Within a mean-field microkinetic model on rev-vdW-DF2 (worse than guessing on published processes), thermal atomic layer deposition of Mo on Mo(111) from MoOCl4 and H2, with MoOCl4 dosed first (doses: 10 Pa for 2 s then 100 Pa for 10 s, with 5 s purges) (remark: this model missed its lab check; a real surface may go on oxidising; etching; that may be false, as this functional puts deposition too far uphill) is found to have a net Mo growth per cycle (200 °C) of -0.89 atoms/nm², a net Mo growth per cycle (300 °C) of -0.28 atoms/nm² and a net Mo growth per cycle (400 °C) of -8.5 atoms/nm².